Calculated properties

SiH3SiH2SiH2 adsorbed on Ni/Si-terminated NiSi(111) precovered with 1.3 iPr-amd per nm², 1.54 nm² cell, iPr-amd: N,N'-diisopropylacetamidinate | RPBE//rev-vdW-DF2 (remark: the same calculation in rev-vdW-DF2 missed its lab check on clean surfaces) | formation energy referenced to gas-phase SiH4 and H2 0.82 eV
SiH3SiH2 adsorbed on Si-terminated tetragonal WSi2(112) precovered with 14.5 Si per nm², 1.24 nm² cell | r²SCAN+rVV10//rev-vdW-DF2 (remark: the same calculation in rev-vdW-DF2 missed its lab check on clean surfaces; an adsorbed state may be short-lived; the search may have missed a lower arrangement of the layer) | formation energy referenced to gas-phase SiH4 and H2 -1.10 eV | shift in adsorption energy vs. the clean surface (positive if weaker) -0.09 eV
an O vacancy near the interface of amorphous HfO2 on amorphous Al2O3, 5.0 Å into the amorphous Al2O3 from interface 1, at a site bonded to 3 Al, Fermi level at the VBM of amorphous HfO2, against O2 molecules | HISS (remark: one site in one model; includes a wider rearrangement of the stack; a lower state of another sort isn't counted; not converged with the cell's size; an unsure charge correction; a lower structure may be missing; not checked against measurements) | formation energy of the defect with charge q = +2 -1.28 eV
one F atom replacing one O atom in a-InGaZnO4 at a reduced density of 5.53 g/cm³, E_F = E_CBM, chemical potentials from ½F2 and ½O2, O site with bonds of 1.90 Å to Ga, 2.02 and 2.12 Å to Zn and 2.11 Å to In before substitution | HSE06 (relaxed in HSE06) (remark: a learned potential made the glass; not checked against measurements; one site in one model; it settled at another place or with other bonds) | formation energy at charge +1 -1.02 eV
adsorbed CF3CCHC(CF3)O on θ-CuAl2(101) with mixed Al/Cu termination | rev-vdW-DF2 (remark: this method missed its lab check) | E_form using H2O, CH4, HF and H2 gases as references 7.80 eV
Zr(CH3O)(MeCp) adsorbed on Si-terminated ZrSi2(021) (axes c < a < b) | optB88-vdW//rev-vdW-DF2 (remark: the same calculation in rev-vdW-DF2 missed its lab check) | formation energy taking Zr(s), CH4(g), H2O(g) and H2(g) as the reference states 2.80 eV
Cl-precovered Ir(111) (7.8 Cl per nm²) with adsorbed COOH, 1.03 nm² of surface per periodic cell | rev-vdW-DF2 (remark: this method missed its lab check on clean surfaces; the layer rearranges into a higher form than its reference, and a lower one may exist; the search may have missed a lower arrangement of the layer) | formation energy referenced to gas-phase H2O, CH4 and H2 1.56 eV | shift in adsorption energy vs. the clean surface (positive if weaker) 0.54 eV
interstitial H near the a-La2O3/a-SiO2 interface, host a-La2O3, depth from interface 2: 5.3 Å, bonded neighbors: 1 O at q = +1, 3 La at q = -1, Fermi level: VBM of a-La2O3, reservoir: H2 molecules | r²SCAN (remark: one site in one model; the H stays a proton, with its electrons on the stack's own atoms; not converged with the cell's size; not checked against measurements) | formation energy of the defect with charge q = 0 0.88 eV
near-interfacial germanium vacancy in a SiO2/Si0.75Ge0.25 heterostructure ((001) orientation, Si0.75Ge0.25 strained to match Si), depth 4.7 Å into Si0.75Ge0.25 measured from interface 2, site with 1 Ge and 3 Si bonding partners, Fermi energy at the Si0.75Ge0.25 VBM, μ_Ge referenced to Ge | HSE (remark: one site in one model; not checked against measurements) | formation energy of the defect with charge q = +2 4.12 eV | formation energy of the defect with charge q = +1 3.72 eV | formation energy of the defect with charge q = -2 4.73 eV
interstitial O near the a-Al2O3/a-In3GaZn2O8 interface, 2.9 Å into the amorphous Al2O3 from interface 2, bonded to 2 Al + 1 In at charge +2, bonded to 2 Al + 1 Zn at charge -2, Fermi level at the VBM of amorphous In3GaZn2O8, against O2 molecules | HISS (remark: one site in one model; its depth differs with its charge; not checked against measurements) | formation energy of the defect with charge q = -1 3.64 eV
SiHCl2/Rh(100) | rev-vdW-DF2 (remark: this method missed its lab check) | formation energy referenced to gas-phase HCl, SiH4 and H2 -3.55 eV
SiH2Cl on Co/Si-terminated CoSi(100) with preadsorbed Cp (1.9 nm⁻²), 1.56 nm² of surface per periodic cell | r²SCAN+rVV10//rev-vdW-DF2 (remark: the same calculation in rev-vdW-DF2 missed its lab check on clean surfaces; the slab's lower magnetic state isn't used) | formation energy referenced to gas-phase SiH4, HCl and H2 -2.54 eV
Ru(acac) adsorbed on Al-terminated RuAl(100) precovered with 7.4 Al per nm², 1.61 nm² cell, acac: acetylacetonate | optB88-vdW//rev-vdW-DF2 (remark: the same calculation in rev-vdW-DF2 missed its lab check on clean surfaces; the surface itself rearranges) | formation energy taking Ru(s), CH4(g), H2O(g) and H2(g) as the reference states 2.64 eV
substitutional P at the Si site near the interface between SiO2 and the polar faces of 4H-SiC, 2.3 Å into the amorphous SiO2 from interface 2, the C face, (000-1), of 4H-SiC against SiO2, at a site bonded to 1 C + 3 O, Fermi level at the VBM of 4H-SiC, against black P and Si | HISS (remark: one site in one model; not checked against measurements) | formation energy of the defect with charge q = 0 4.52 eV | formation energy of the defect with charge q = -1 7.19 eV
SiH2I adsorbed on Ni-terminated δ-Ni2Si(100) (axes b < a < c) precovered with 22.9 Ni per nm², 1.05 nm² of surface per periodic cell | optB88-vdW//rev-vdW-DF2 (remark: the same calculation in rev-vdW-DF2 missed its lab check on clean surfaces; an adsorbed state may be short-lived) | formation energy referenced to gas-phase SiH4, HI and H2 -3.21 eV
CH2 on Ru(0001) with preadsorbed ethylbenzene (1.3 molecules/nm²), 1.59 nm² cell, PhEt: ethylbenzene | optB88-vdW//rev-vdW-DF2 (remark: the same calculation in rev-vdW-DF2 missed its lab check on clean surfaces) | formation energy referenced to gas-phase CH4 and H2 0.55 eV